Ti9C4O2 (P-3c1) by r²SCAN -> shear modulus G 100 GPa, Young's modulus 258 GPa
TmRuP (Pnma) by r²SCAN -> shear modulus G 86 GPa, Young's modulus 220 GPa